Calculated properties

We ran HSE06 on r2SCAN geometries on an H atom (neighbours Ga at 1.60 Å (which has 3 O), Zn at 1.82 Å (3 O); nearest O at 2.64 and 2.66 Å) at an O vacancy holding one H (charge 0; as H on metal; the missing O was bonded to 2 Ga and 1 Zn; nearest metals Zn at 1.6 Å, Ga at 2.0 Å, Ga at 2.6 Å, Ga at 3.2 Å and Zn at 3.2 Å) in Ga-Zn-O in the amorphous phase (Ga:Zn at. ratio 1:2) (remark: a learned potential made the glass; it may ionize in a larger cell; this form is never the stable one in HSE06) and found that its s contribution to the local spin moment in the PAW sphere is 0.001 electrons. When the surface reaction H2O2_ads → OOH_ads + H_ads on Ir(111) with 7.8 × 10¹⁴ cm⁻² of preadsorbed Cl (1.03 nm² cell) is calculated with RPBE//rev-vdW-DF2 (remark: the layer rearranges into a higher form than its reference, and a lower one may exist; the search may have missed a lower arrangement of the layer; a reactant or product has no intact minimum), the transition-state level on the energy profile, with the gas-phase reactant as zero is 1.33 eV and the change in apparent activation energy relative to the clean surface, both measured from the gas phase is 0.77 eV. We ran harmonic transition-state theory on r2SCAN+rVV10//rev-vdW-DF2 on the reaction Sc(N(CH3)2)2* → Sc(CH3NCH2)(N(CH3)2)* + H* on Sc/Si-terminated ScSi(010) (axes c < a < b) (remark: the same calculation in rev-vdW-DF2 missed its lab check on barriers; the barrier may be too low, as DFT didn't follow the whole path) and found that its log10 of the forward rate coefficient in s⁻¹ at 200 °C is 7.3, its log10 of the forward rate coefficient in s⁻¹ at 300 °C is 8.3, its log10 of the forward rate coefficient in s⁻¹ at 400 °C is 9.0 and its lg(k_rev/s⁻¹) at 300 °C, site-normalised, unit coverages is 2.1. When gaseous SiF2Cl (name: chlorodifluorosilyl radical) is calculated with G0W0@ωB97X-D3(BJ)//ωB97X-D3(BJ) (remark: not checked against measurements), the electron binding energy of occupied level 1, numbered downward from the highest with degenerate levels taken together is 10.3 eV, the electron binding energy of occupied level 2, numbered downward from the highest with degenerate levels taken together is 13.0 eV, the electron binding energy of occupied level 3, numbered downward from the highest with degenerate levels taken together is 13.3 eV, the electron binding energy of occupied level 4, numbered downward from the highest with degenerate levels taken together is 15.1 eV, the electron binding energy of occupied level 5, numbered downward from the highest with degenerate levels taken together is 15.5 eV and the electron binding energy of occupied level 6, numbered downward from the highest with degenerate levels taken together is 16.2 eV. We ran r2SCAN on HSE06 geometries on Zr on Al's site in wurtzite AlN in P63mc (charge 0, spin 1/2, about Cs symmetry, nucleus: Al with 4 N at 1.85 to 1.90 Å, 3.2 Å from the atom with the most spin, mean of 2 alike) (remark: the isotropic part lacks core polarization) and found that its isotropic hyperfine parameter a for ²⁷Al is 20.4 MHz and its b(²⁷Al) = (A∥ − A_iso)/2 is 1.36 MHz. We ran rev-vdW-DF2 on the band of the bend of OH bonded to two Al (the 3rd highest in wavenumber of 4 such; 2 modes per cell) at the reacting site before the step Ru(chd)(CO)3 → Ru(chd)(CO)2* + CO (chd = 1,3-cyclohexadiene) on hydroxylated (0001) surface of α-Al2O3 at a bridging OH coverage of 15.3 nm⁻² (1.4 nm² cell) (remark: not checked against measurements; less sure, as it couples to atoms that were held) and found that its infrared intensity per cell for polarization perpendicular to the surface is 3.8 km/mol. We ran HSE06 ΔSCF on r2SCAN geometries on an O atom (neighbours Ga at 1.88 Å (which has 4 O), Zn at 1.92 Å (3 O), In at 2.06 Å (4 O); 2.83 Å from the defect) at an O vacancy (charge +2; the missing O was bonded to 2 In and 1 Zn; nearest metals In at 2.2 Å, In at 2.3 Å, Zn at 2.5 Å, Zn at 2.9 Å and Ga at 3.5 Å) in amorphous In-Ga-Zn-O (In:Ga:Zn = 2:1:2) (remark: not checked against measurements; a learned potential made the glass; without the cell's charged background, about 0.2 eV higher per unit of positive charge) and found that its ΔBE(O 1s) relative to the O mean in the defect-free film is 0.94 eV. When an O atom (bonded to 3 In; 3.58 Å from the defect) at an O vacancy (charge 0; the missing O was bonded to 4 In; nearest metals In at 1.8 Å, In at 1.9 Å, In at 2.2 Å, In at 2.9 Å and In at 3.5 Å) in amorphous form of In2O3 is calculated with HSE06 on r2SCAN geometries (remark: such values missed their lab check; a learned potential made the glass; it may ionize in a larger cell), the ¹⁷O quadrupole coupling constant (C_Q) is 5.42 MHz. When the B_{Ge}–N_{Ge} complex in diamond-cubic Ge in Fd-3m (net spin 2 μB at charge -2 and 1 μB at charge -3) is calculated with HISS (remark: one charge is never the lowest (negative U); the spin is unsure; it has rearranged away from the named sites; the pair isn't bound at some charges; this method missed its lab check), the (2−/3−) level relative to the valence band maximum is 0.85 eV and the (2−/3−) level's depth below the conduction band minimum is 0.21 eV. When orthorhombic Al1 Lu2 Ni2 in Immm ((011) top surface, current in that plane and perpendicular to [100], single crystal with fully diffuse surfaces) is calculated with r2SCAN + a Boltzmann size-effect model (remark: not checked against measurements; its bulk resistivity comes from a calculation that missed its lab check), the line resistivity at 295 K (5 nm CD, aspect ratio 1) is 61.7 μΩ cm, the line resistivity at 295 K (10 nm CD, aspect ratio 1) is 45.5 μΩ cm and the line resistivity at 295 K (20 nm CD, aspect ratio 1) is 37.0 μΩ cm. When an O atom (bonded to 3 Ga; 2.49 Å from the defect) at an O vacancy holding one H (charge +1; as H on metal; the missing O was bonded to 3 Ga; nearest metals Ga at 1.6 Å, Ga at 2.0 Å, Ga at 3.0 Å, Ga at 3.1 Å and Zn at 3.3 Å) in Ga-Zn-O in the amorphous phase (Ga:Zn at. ratio 5:1) is calculated with HSE06 on r2SCAN geometries (remark: such values missed their lab check; a learned potential made the glass; includes a lasting rearrangement of the glass), the ¹⁷O quadrupole coupling constant (C_Q) is 5.62 MHz. When an O vacancy near the interface of amorphous ZrO2 on amorphous Al2O3 (1.9 Å into the amorphous Al2O3 from interface 1, total charge 0, reaction: the O vacancy + H2 → 2 H on its cations) is calculated with r2SCAN meta-GGA (remark: one path at one site in one model; only H's modes are counted; not checked against measurements), the change in forward barrier height due to zero-point energy, for hydrogen is -0.020 eV, the zero-point energy contribution to the forward reaction barrier for deuterium is -0.014 eV, the zero-point energy correction to the reverse barrier for hydrogen is -0.071 eV, the ΔZPE‡_rev (D) is -0.050 eV, the ZPE correction to the reaction energy (H) is 0.051 eV and the ZPE(final state) − ZPE(initial state), D isotope is 0.036 eV. We ran RPBE on cubic V in Im-3m (in tension along [111], other stresses relaxed) and found that its true stress σ at a tensile strain of 1% is 0.75 GPa, its true stress σ at a tensile strain of 2.5% is 2.15 GPa, its true stress σ at a tensile strain of 5% is 4.30 GPa, its true stress σ at a tensile strain of 7.5% is 5.35 GPa, its true stress σ at a tensile strain of 10% is 7.00 GPa and its true stress σ at a tensile strain of 12.5% is 9.97 GPa. We ran G0W0@ωB97X-D3(BJ)//ωB97X-D3(BJ) on gaseous IrHF3 (name: trifluorohydridoiridium) (remark: not checked against measurements) and found that its electron binding energy of occupied level 13, numbered downward from the highest with degenerate levels taken together is 17.1 eV, its electron binding energy of occupied level 14, numbered downward from the highest with degenerate levels taken together is 17.5 eV, its electron binding energy of occupied level 15, numbered downward from the highest with degenerate levels taken together is 17.9 eV and its electron binding energy of occupied level 16, numbered downward from the highest with degenerate levels taken together is 36.4 eV. When an Al(CH3)2Cl surface species on the mixed Al–Ni termination of NiAl(110) with cyclopentadienyl (Cp) preadsorbed at an areal density of 3.7 nm⁻² (1.64 nm² cell) is calculated with rev-vdW-DF2, the net atoms-in-molecules (AIM) charge of the adsorbate is -0.02 e, the adsorption-induced work function change is 0.60 eV and the wavenumber of the stiffest harmonic adsorbate mode is 3024 cm^-1. We ran r2SCAN on HSE06 geometries on N on O's site next to N on O's site in ZrSiO4 in I41/amd (charge -1, spin 1/2, about C1 symmetry, nucleus: Zr with 7 O at 2.13 to 2.30 Å and 1 N at 2.16 Å, 2.16 Å from the atom with the most spin) (remark: this charge is never the stable one; the sign means little, as η is near 1) and found that its ⁹¹Zr quadrupole coupling constant CQ is -29.3 MHz.